Computed values

yttrium palladium germanide (Y2Pd3Ge5) (Ibam, orthorhombic) | r²SCAN | number of electrons in occupied 4d states per Y atom: 2.1 | band center ε_4d − EF of occupied Y states: -2.85 eV | number of electrons in occupied 4d states per Pd atom: 9.2 | band center ε_4d − EF of occupied Pd states: -4.24 eV | number of electrons in occupied 4s states per Ge atom: 1.4 | band center ε_4s − EF of occupied Ge states: -9.15 eV